Simulation summary

Sn-doped ferromagnetic Co(0001) (one Co site substituted, 4.0 Å below the surface) by RPBE on rescaled rev-vdW-DF2 geometries (remark: the same calculation in rev-vdW-DF2 missed its lab check on pure metals) -> substitution energy (Sn taken from solid α-Sn, Co returned to ferromagnetic solid Co) 0.85 eV
B substituting for one Al atom in the outermost atomic layer of Al-terminated Al₃Ta(110) by BEEF-vdW on rescaled rev-vdW-DF2 geometries (remark: the same calculation in rev-vdW-DF2 missed its lab check on pure metals) -> substitution energy of B for Al (B referenced to gas-phase BH₃ minus 3/2 H₂, Al to solid Al) 0.52 eV, E_segr from a like site at 5.3 Å depth to this site (negative if exothermic) -0.86 eV
Hf in place of one Ir atom 3.8 Å below the Ir(100) surface by BEEF-vdW on rescaled rev-vdW-DF2 geometries (remark: the same calculation in rev-vdW-DF2 missed its lab check on pure metals; the real surface reconstructs, unlike this one) -> ΔE_sub (Hf from Hf(s), Ir to Ir(s)) -2.21 eV
Ru in place of one Si atom 1.4 Å below the Si-terminated MnP-type RhSi(011) surface, axes b < a < c by rev-vdW-DF2 (remark: this method missed its lab check on pure metals) -> ΔE_sub (Ru from Ru(s), Si to Si(s)) 3.44 eV, E_segr from a like site at 4.2 Å depth to this site (negative if exothermic) -0.52 eV
Ru_Mo defect 4.6 Å beneath the Si-terminated hexagonal MoSi₂(10-11) surface by r2SCAN+rVV10 on rescaled rev-vdW-DF2 geometries (remark: the same calculation in rev-vdW-DF2 missed its lab check on pure metals) -> ΔE_sub (Ru from Ru(s), Mo to Mo(s)) 0.14 eV
Si-terminated TaSi₂(10-12) with one Ta atom 1.2 Å below the surface replaced by P, phosphorus relaxes away from the ideal site by r2SCAN+rVV10 on rescaled rev-vdW-DF2 geometries (remark: the same calculation in rev-vdW-DF2 missed its lab check on pure metals; metastable, as the impurity lies lower away from the site) -> substitution energy of P for Ta (P referenced to gas-phase PH₃ minus 3/2 H₂, Ta to solid Ta) 2.46 eV
one iridium atom incorporated on the nickel sublattice of NiAl at 2.1 Å below the Al/Ni-terminated (110) face by rev-vdW-DF2 (remark: this method missed its lab check on pure metals) -> formation energy of substitutional Ir on the Ni site, referenced to solid Ir and ferromagnetic solid Ni -0.40 eV, E_segr from a like site at 4.2 Å depth to this site (negative if exothermic) -0.02 eV
Ni in place of one Ru atom 2.1 Å below the Ru(0001) surface by RPBE on rescaled rev-vdW-DF2 geometries (remark: the same calculation in rev-vdW-DF2 missed its lab check on pure metals) -> substitutional incorporation energy of Ni from its ferromagnetic elemental solid, with the displaced Ru placed in solid Ru 0.44 eV, E_segr from a like site at 4.2 Å depth to this site (negative if exothermic) 0.15 eV
δ-Ni₂Si(100) slab in which one Ni atom 3.8 Å below the Ni-terminated surface is replaced by F, lattice parameters b < a < c, F moves off the lattice site on relaxation by BEEF-vdW on rescaled rev-vdW-DF2 geometries (remark: the same calculation in rev-vdW-DF2 missed its lab check on pure metals; the clean slab may be magnetic) -> energy to replace nickel with fluorine, using ferromagnetic solid nickel and gas-phase HF minus ½ H₂ as reservoirs 2.81 eV
N in place of one Si atom 0.4 Å below the Si-terminated ZrSi2(021) surface, axes c < a < b, N relaxes off the site by rev-vdW-DF2 (remark: this method missed its lab check on pure metals) -> substitution energy of N for Si (N referenced to gas-phase NH₃ minus 3/2 H₂, Si to solid Si) 0.50 eV, E_segr from a like site at 5.3 Å depth to this site (negative if exothermic) -2.43 eV
Sn_Pd defect 3.9 Å below the Pd(100) surface by RPBE on rescaled rev-vdW-DF2 geometries (remark: the same calculation in rev-vdW-DF2 missed its lab check on pure metals) -> impurity formation energy E_form for Sn in place of Pd, relative to the elemental solids α-Sn and Pd -2.14 eV
Si-terminated IrSi(011) with one Ir atom 3.5 Å below the surface replaced by O, lattice parameters b < a < c, O moves off the lattice site on relaxation by rev-vdW-DF2 (remark: this method missed its lab check on pure metals) -> E_f(O_Ir) referenced to H₂O(g) − H₂(g) and solid Ir 1.79 eV
one sulfur atom incorporated on the silicon sublattice of CoSi at 4.4 Å below the Co/Si-terminated (100) face by rev-vdW-DF2 (remark: this method missed its lab check on pure metals; the clean slab may be magnetic) -> E_f(S_Si) referenced to H₂S(g) − H₂(g) and solid Si 1.82 eV
substitutional P atom in the top layer of Rh(100) by BEEF-vdW on rescaled rev-vdW-DF2 geometries (remark: the same calculation in rev-vdW-DF2 missed its lab check on pure metals) -> substitution energy of P for Rh (P referenced to gas-phase PH₃ minus 3/2 H₂, Rh to solid Rh) -1.63 eV, E_segr from a like site at 3.7 Å depth to this site (negative if exothermic) -1.42 eV
Ni in place of one Al atom 5.4 Å below the Al-terminated Al3Ti(110) surface by rev-vdW-DF2 (remark: this method missed its lab check on pure metals) -> substitutional incorporation energy of Ni from its ferromagnetic elemental solid, with the displaced Al placed in solid Al 0.46 eV
P-substituted CoSi₂(110) (one Co replaced in the terminating Co/Si plane) by rev-vdW-DF2 (remark: this method missed its lab check on pure metals) -> substitution energy ΔE_sub (P source: PH₃ gas minus 3/2 H₂, Co sink: bulk ferromagnetic Co) -0.13 eV, E_segr from a like site at 3.8 Å depth to this site (negative if exothermic) -1.47 eV
Hf_Pt defect 4.6 Å below the Pt(111) surface by r2SCAN+rVV10 on rescaled rev-vdW-DF2 geometries (remark: the same calculation in rev-vdW-DF2 missed its lab check on pure metals) -> ΔE_sub (Hf from Hf(s), Pt to Pt(s)) -4.92 eV
As_Al defect 4.9 Å beneath the Al/Sc-terminated (111) surface of Al₃Sc by BEEF-vdW on rescaled rev-vdW-DF2 geometries (remark: the same calculation in rev-vdW-DF2 missed its lab check on pure metals) -> substitution energy of As for Al (As referenced to gas-phase AsH₃ minus 3/2 H₂, Al to solid Al) -0.62 eV
Ru_Al defect 2.1 Å beneath the Al/Co-terminated (110) surface of CoAl by BEEF-vdW on rescaled rev-vdW-DF2 geometries (remark: the same calculation in rev-vdW-DF2 missed its lab check on pure metals; magnetic, but relaxed without spin) -> ΔE_sub (Ru from Ru(s), Al to Al(s)) 2.23 eV
Y on Ta's site in amorphous Ru50Ta50, mean over sites by RPBE on r2SCAN geometries (remark: not checked against measurements; a learned potential made the glass; only 2 sites gave a value) -> formation energy of the substitutional atom, bulk Y and Ta references 0.77 eV
O-substituted tetragonal WSi₂(112) (Si-terminated, one Si → O, site depth 2.5 Å) by r2SCAN+rVV10 on rescaled rev-vdW-DF2 geometries (remark: the same calculation in rev-vdW-DF2 missed its lab check on pure metals; metastable, as a structure with a displaced host atom lies over 1 eV lower) -> E_f(O_Si) referenced to H₂O(g) − H₂(g) and solid Si 3.34 eV, E_segr from a like site at 4.4 Å depth to this site (negative if exothermic) -0.21 eV
Cl_Mo defect 3.0 Å below the Mo(100) surface by rev-vdW-DF2 (remark: this method missed its lab check on pure metals) -> E_f(Cl_Mo) vs. HCl(g) − 0.5 H₂(g) and solid Mo 3.23 eV, E_segr from a like site at 4.6 Å depth to this site (negative if exothermic) -0.72 eV
Ag-substituted IrAl(110) (one Al replaced in the terminating Al/Ir plane) by BEEF-vdW on rescaled rev-vdW-DF2 geometries (remark: the same calculation in rev-vdW-DF2 missed its lab check on pure metals) -> ΔE_sub (Ag from Ag(s), Al to Al(s)) 2.08 eV, E_segr from a like site at 4.4 Å depth to this site (negative if exothermic) -1.32 eV
S in place of one Al atom 5.8 Å below the Al-terminated RuAl(100) surface by RPBE on rescaled rev-vdW-DF2 geometries (remark: the same calculation in rev-vdW-DF2 missed its lab check on pure metals) -> E_f(S_Al) referenced to H₂S(g) − H₂(g) and solid Al 2.00 eV